## bare Mo(110) versus amorphous SiO2 with 4.1 OH per nm², initial uptake of bis(tert-butylimido)bis(dimethylamido)molybdenum after the inhibitor 3-hexyne (100 Pa; a layer with a one-molecule gap in each cell wherever it stays), precursor at 10 Pa
transition-state theory on rev-vdW-DF2//r2SCAN+rVV10 (no better than guessing on published processes) results
remark: this method missed its lab check on sticking probabilities; first steps on ideal surfaces, not a film's selectivity; one patch of a glass that a learned potential made; the slab has a lower form; this approach missed its lab check on selectivity; uptake on Mo(110) is rough; uptake on SiO2 may be too high
log10 of the uptake rate on Mo(110) over that on SiO2 (150 °C): -37.3
log10 of the uptake rate on Mo(110) over that on SiO2 (250 °C): -32.4
log10 of the uptake rate on Mo(110) over that on SiO2 (350 °C): -29.0